According to PET-OMAD-S (machine-learned potential), a gold dopant on an iridium site (next to 2 Ir, 2 Ni and 6 Si) in Ir₂PtNiSi₄ [Pm] (1 in 8) has an energy of substitution of 1.54 eV.
At the HSE06@PBE level, carbon (C) [Fd3̄m] shows a calculated widest band gap in the vicinity of the Fermi level of 5.307 eV and a calculated energy gap between occupied and unoccupied states of 5.307 eV. Experimentally, C (Fd-3m) has a band gap of 5.5 eV (diamond, 298 K).
At the MACE-MPA-0 (machine-learned potential) level, neutral antisite vanadium on the arsenic sublattice in V₃As₂Se₃ [P31m] (24-atom cell, from the pure elements) shows a formation energy of -0.91 eV.
According to r2SCAN meta-GGA, the (001) surface of In2PAs [P213] (11.1 Å film) has a surface energy per unit area of 0.52 J m-2.